Li3MgTi6V2N12 in P-1
functional: r2SCAN meta-GGA
cell volume per atom: 9.1 Å^3/atom